First-principles data

According to DFT-HSE06, a (110) film of SrZrPt2 (slab thickness of about 10 Å, indexed in the ordered cell, Sr atoms nearest the surface replaced with Ca) has a work function of 3.3 eV.

At the EV93 level, a tetragonal La8Zn(110) slab [I4/mmm] (22.6 Å thick) shows a work function of 2.5 eV.

At the r2SCAN+SOC level, a hexagonal YSi2(10-11) slab [P6/mmm] (15.7 Å thick) shows a work function of 4.1 eV. Experimentally, YSi2 (phase not stated) has a work function of 3 eV.

At the DFT-HSE06 level, a (010) film of Hf5TaC6 (about 15 Å thick ({110} on the underlying cubic axes)) shows a work function of 3.3 eV.

According to DFT-r2SCAN, a (001) film of Y3Ag8 (about 11 Å thick ({210} on the underlying cubic axes), with Au for the outermost Ag) has a work function of 4.1 eV.

At the DFT-PBEsol level, a (0001) film of TaAlSi (about 11 Å thick, with germanium in place of the outermost aluminum) shows a work function of 4.2 eV.

At the DFT-r2SCAN level, a tetragonal ZrCu2Si2(100) slab [I4/mmm] (11.2 Å thick) shows a work function of 4.7 eV.

According to DFT-HSE06, the (100) surface of V4Pd [Fmmm] (9.2 Å film) has a work function of 3.8 eV.